Computed values

Formula & Space group & Case & Method & Remark & Result \\
\hline
dissociative electron attachment to gas-phase Si(NH$_2$)$_3$ forming NH$_2$⁻ and Si(NH$_2$)$_2$ & - & - & CCSD(T)//ωB97X-D3(BJ) & not checked against measurements & thermochemical threshold at 0 K 1.64 eV \\
MoP & P$\bar{6}$m2, no. 187 & free-standing 1.43 nm thick (0001) film, 9-atomic-layer slab with two Mo-terminated surfaces & RPBE on rescaled r2SCAN geometries & - & N(E$_F$) 0.635 states/(eV atom) \\